Q: What does r2SCAN+rVV10//rev-vdW-DF2 give for adsorbed CH2CO on Ir(111) with preadsorbed Zn at 15.5 atoms/nm² (in-plane cell area 1.03 nm²) (remark: the same calculation in rev-vdW-DF2 missed its lab check on clean surfaces)?
A: The E_ads (negative if bound) is -0.68 eV and the shift in adsorption energy vs. the clean surface (positive if weaker) is 1.50 eV.

Task: estimate the harmonic transition-state theory on rev-vdW-DF2 result for the decomposition of surface-bound Al(CH3)Br to surface-bound Al(CH3) and bromine adatom on W(110) (remark: this method missed its lab check on barriers).
Answer: log10(k_rev/s⁻¹) at 300 °C, per site at unit coverages 9.1

Q: What does HSE06 hybrid DFT give for tungsten at the hafnium position (W_{Hf}) in monoclinic HfO2 in No. 14 (charge 0, spin 1, about C1 symmetry, nucleus: Hf with 7 O at 2.04 to 2.25 Å, 3.41 Å from the atom with the most spin, mean of 2 alike) (remark: hardly checked against measurements for such a metal; the isotropic part lacks core polarization)?
A: The smallest-magnitude principal value of the ¹⁷⁷Hf hyperfine tensor is 7.92 MHz, the ¹⁷⁷Hf A-tensor eigenvalue of intermediate magnitude is 8.40 MHz and the principal component of A(¹⁷⁷Hf) with the largest absolute value is 9.01 MHz.

Q: What does r2SCAN meta-GGA give for a zinc vacancy (V_{Zn}) in monoclinic InGaZnO4 in No. 10 (cation-ordered structure, total magnetic moment 0 μB for q = 0 and 1 μB for q = -1, metastable configuration at q = 0) (remark: one charge is never the lowest (negative U); may be a broken-symmetry spin state; such barriers missed their lab check, and real ones can be far lower)?
A: The electron capture barrier E_b (classical, CCD, initial charge state q = 0) is 1.16 eV, the Marcus barrier for conduction-band electron capture by the 0 charge state is 1.57 eV, the classical hole capture barrier at charge -1 from the configuration coordinate diagram is 0.04 eV and the activation barrier for capture of a hole at charge -1, Marcus model is 0.05 eV.

Task: estimate the scalar-relativistic r2SCAN result for an isolated pair of neutral C and Sr atoms (lowest electronic state found).
Answer: energy of the highest occupied orbital at an internuclear distance of 0.9 Å -5.11 eV, energy of the highest occupied orbital at an internuclear distance of 1 Å -5.02 eV, energy of the highest occupied orbital at an internuclear distance of 1.1 Å -4.86 eV, energy of the highest occupied orbital at an internuclear distance of 1.2 Å -4.60 eV, energy of the highest occupied orbital at an internuclear distance of 1.3 Å -4.25 eV and energy of the highest occupied orbital at an internuclear distance of 1.4 Å -3.89 eV

Task: estimate the ωB97M-V//PBE0-D3(BJ) result for gaseous Cu(C5Me5)2.
Answer: spin multiplicity of the ground state 2

Q: What does r2SCAN-D4//ωB97X-D3(BJ) give for the gas-phase dissociative electron attachment e⁻ + HfF2(NH3) → HfF2⁻ + NH3 (remark: not checked against measurements; the spin-orbit correction may lower a closed shell slightly too much)?
A: The thermochemical threshold E_th(0 K) is 0.13 eV.

Q: What does DFT (PBEsol) give for a random distribution of Ni on the Al sublattice of trigonal Ni2Al3 in No. 164 (concentration 10% on the aluminum sublattice, 6.0 per 100 sites overall)?
A: The Fermi-level DOS per atom is 0.43 states/(eV atom).